Simulation summary

GaAl<sub>3</sub>PAs<sub>3</sub> (space group Pmm2), P<sub>Ga</sub>[0], pure-element reservoirs, 32-atom supercell / PBEsol+D3(BJ) (remark: doubtful: it includes the strain energy of another functional's geometry) / E<sub>form</sub>: 2.43 eV